Simulation summary

clean germanium (001) surface with a 2×1 reconstruction, reaction SiHCl3(g) → SiCl3* + H* (dissociative adsorption; SiCl3 goes to the Sn atom and H to the Ge atom) at the two atoms of one dimer (bare Ge and bare Sn), 2.56 nm² cell by r²SCAN+rVV10 → product-state bond length of the newly formed Si–Sn bond 2.58 Å, product-state bond length of the newly formed H–Ge bond 1.54 Å